First-principles data

| Formula | Symmetry | System | Method | Remark | Result |
|---|---|---|---|---|---|
| Cd1 K1 Na1 Te2 | I-4m2, tetragonal | keeping the KNaHgTe2 lattice | DFT-HSE06 | - | mean distance to the nearest neighbour 3.142 Å; mean distance from the Cd site to its 8 nearest neighbours 3.140 Å |
| Y2ScGaN4 | Pmmm | on the lattice of Y2ScInN4 | DFT-r2SCAN | without LO-TO splitting | top optical phonon 607 cm⁻¹ |
| LaLuAg2Cu2Zn6 | Imm2 | +1.6% biaxial strain in the (010) plane | r²SCAN+SOC | - | theoretical band gap 0.00 eV |
| Mg3 S2 Se2 Te2 Zn3 | P1, triclinic | - | DFT-PBEsol | doubtful | static permittivity 9.2 |
| C2 Nb1 Ta2 | R-3m, rhombohedral | - | MACE-MPA-0 (machine-learned potential) | - | volume 12.9 Å³ per atom |
| Ba3 Bi2 Fe1 O9 | P-3m1, trigonal | - | DFT-r2SCAN | - | density of states within about 0.4 eV of the Fermi level 0.083 states/eV per atom; spin polarisation near the Fermi level -22.34 %; largest spin moment on one atom 3.872 μB |
| Mg2CdZnSe4 | Cm | +0.8% biaxial strain in the (001) plane | DFT-PBEsol | - | energy relative to the unstrained cell 0.667 meV/atom; mean in-plane stress, positive in tension 0.519 GPa |
| Na2PbZnF6 | Fm-3m | - | DFT-PBEsol | - | mean electron mass 0.75 electron masses |